Zn₅CdSe₆ (No. 157) was studied in LDA (VWN) (remark: doubtful: it includes the strain energy of another functional's geometry), where its ΔE_mix vs. P63mc CdSe and P63mc ZnSe equals 4.332 meV per atom.